Calculated properties

With r2SCAN+rVV10, we obtain for hexagonal MoS2(0001) on top of CuBS2(110) an interface separation energy of 0.272 J/m^2, a smallest cross-interface atomic separation of 3.24 Å and an interface dipole barrier of 0.139 eV.
Calculations on CaHI(001) on top of Si(100), fit 3 with r2SCAN+rVV10 yield an interface separation energy of 0.251 J/m^2, a smallest cross-interface atomic separation of 3.50 Å and an interface dipole barrier of -0.443 eV.
Calculations on F-43m BeSe(100) on P63mc GaN(10-10), fit 2 with r2SCAN+rVV10 yield an interface separation energy of 1.64 J/m^2, a smallest cross-interface atomic separation of 1.60 Å and an interface dipole barrier of 0.393 eV.
Calculations on Au(111) on top of ZnTe(110) with r2SCAN+rVV10 (remark: this method failed a lab check: work of separation) yield an interface separation energy of 0.870 J/m^2.
Calculations on YZn(110) on top of SrS(100), fit 2 with r2SCAN+rVV10 (remark: this method failed a lab check: work of separation) yield an interface separation energy of 0.696 J/m^2.
With r2SCAN+rVV10, we obtain for Pmmn Cu3Sn(100) on Cmcm BaPd(010) an interface separation energy of 1.30 J/m^2, a smallest cross-interface atomic separation of 2.77 Å and a work function difference (Cu3Sn minus BaPd) of 2.58 eV.
With r2SCAN+rVV10, we obtain for TiO2(100) (P42/mnm) on top of AlTaO4(001), fit 2 an interface separation energy of 2.54 J/m^2, a smallest cross-interface atomic separation of 1.88 Å and an interface dipole barrier of 0.153 eV.
Calculations on CdTe(110) on top of PbTe(110), fit 2 with r2SCAN+rVV10 yield an interface separation energy of 0.686 J/m^2, a smallest cross-interface atomic separation of 2.86 Å and an interface dipole barrier of 0.371 eV.
With r2SCAN+rVV10, we obtain for NaBr(100) on top of BaAgSb(10-10) an interface separation energy of 0.277 J/m^2, a smallest cross-interface atomic separation of 2.71 Å and an interface dipole barrier of -0.476 eV.
With r2SCAN+rVV10, we obtain for Fm-3m TiN(100) on Fm-3m SnF3(100) (remark: this method failed a lab check: work of separation) an interface separation energy of 1.59 J/m^2.
Calculations on P63/mmc Ru(10-10) on I4mm Pb2ZrTiO6(110) [perovskite (100)] with r2SCAN+rVV10 (remark: this method failed a lab check: work of separation) yield an interface separation energy of 2.06 J/m^2.
Calculations on Au(100) on top of Zn2SnO4(010) [spinel (110)] with r2SCAN+rVV10 (remark: this method failed a lab check: work of separation) yield an interface separation energy of 1.45 J/m^2.
Calculations on Fm-3m NaCl(100) on I-42d CdSnAs2(100) with r2SCAN+rVV10 yield an interface separation energy of 0.118 J/m^2, a smallest cross-interface atomic separation of 3.16 Å and an interface dipole barrier of -0.0139 eV.
Calculations on InP(110) on top of orthorhombic SrZrO3(001) with r2SCAN+rVV10 yield an interface separation energy of 1.24 J/m^2, a smallest cross-interface atomic separation of 2.14 Å and an interface dipole barrier of 1.48 eV.
With r2SCAN+rVV10, we obtain for LaOCl(001) on top of Na4OI2(001) an interface separation energy of 0.166 J/m^2, a smallest cross-interface atomic separation of 3.28 Å and an interface dipole barrier of 0.171 eV.
Calculations on LaScO3(100) on top of SrSnO3(001) with r2SCAN+rVV10 yield an interface separation energy of 3.02 J/m^2, a smallest cross-interface atomic separation of 2.06 Å and an interface dipole barrier of -0.212 eV.
With r2SCAN+rVV10, we obtain for TiS3(10-1) on top of CuGaS2(101) an interface separation energy of 0.415 J/m^2, a smallest cross-interface atomic separation of 2.23 Å and an interface dipole barrier of -0.269 eV.
Calculations on P21/c HfO2(111) on P21/c TaON(111), fit 3 with r2SCAN+rVV10 yield an interface separation energy of 3.28 J/m^2, a smallest cross-interface atomic separation of 2.03 Å and an interface dipole barrier of -0.276 eV.
Calculations on TiN(001)/Ta2C(01−11) (anti-CdI2 type) with r2SCAN+rVV10 yield a work of interfacial separation per unit area of 2.90 J/m^2, an adhesion work (no more than twice the surface energy of the metal) of 2.90 J/m^2, a contact angle of 51.3 degrees and a metal–substrate distance of 2.11 Å.
Calculations on C2/m Ga2O3(100) on R-3m CuGaO2(01-12) with r2SCAN+rVV10 yield an interface separation energy of 1.67 J/m^2, a smallest cross-interface atomic separation of 1.95 Å and an interface dipole barrier of -0.307 eV.
With r2SCAN+rVV10, we obtain for SrF2(110) on top of RbYS2(10-14), fit 2 an interface separation energy of 0.766 J/m^2, a smallest cross-interface atomic separation of 2.33 Å and an interface dipole barrier of -1.17 eV.
With r2SCAN+rVV10, we obtain for C2/m Ni3Sn4(001) on P42/nmc ZrO2(100) (remark: this method failed a lab check: work of separation) an interface separation energy of 0.868 J/m^2.
Calculations on Fm-3m Ar(110) on I-42d CuBS2(101) with r2SCAN+rVV10 yield an interface separation energy of 0.176 J/m^2, a smallest cross-interface atomic separation of 3.04 Å and an interface dipole barrier of -0.346 eV.
Calculations on Ba2ZrO4(001) on top of LiCl(100) with r2SCAN+rVV10 yield an interface separation energy of 0.407 J/m^2, a smallest cross-interface atomic separation of 1.83 Å and an interface dipole barrier of -1.08 eV.
Calculations on hexagonal BN(0001) on top of MgAl2Se4(0001) with r2SCAN+rVV10 yield an interface separation energy of 0.275 J/m^2, a smallest cross-interface atomic separation of 3.58 Å and an interface dipole barrier of -0.123 eV.
With r2SCAN+rVV10, we obtain for NbIr(101) on top of ZrN(100) an interface separation energy of 2.58 J/m^2, a smallest cross-interface atomic separation of 2.21 Å and a work function difference (NbIr minus ZrN) of 2.10 eV.
Calculations on KDyS2(0001) on top of rhombohedral Al2O3(0001) with r2SCAN+rVV10 yield an interface separation energy of 0.716 J/m^2, a smallest cross-interface atomic separation of 2.49 Å and an interface dipole barrier of -2.36 eV.
Calculations on Cr(110) on top of ZnTe(110) with r2SCAN+rVV10 (remark: this method failed a lab check: work of separation) yield an interface separation energy of 1.85 J/m^2.
Calculations on Au(110) on top of LaRhO3(001) with r2SCAN+rVV10 (remark: this method failed a lab check: work of separation) yield an interface separation energy of 1.50 J/m^2.
Calculations on KBrO3(11-20) on top of SbI3(0001) with r2SCAN+rVV10 yield an interface separation energy of 0.177 J/m^2, a smallest cross-interface atomic separation of 3.08 Å and an interface dipole barrier of -0.00436 eV.
With r2SCAN+rVV10, we obtain for Im-3m Ta(110) on C2/m TaAs2(20-1) an interface separation energy of 4.66 J/m^2, a smallest cross-interface atomic separation of 2.60 Å and a work function difference (Ta minus TaAs2) of -0.223 eV.
With r2SCAN+rVV10, we obtain for ZrS(001) on top of hexagonal GaN(10-10) (remark: this method failed a lab check: work of separation) an interface separation energy of 1.38 J/m^2.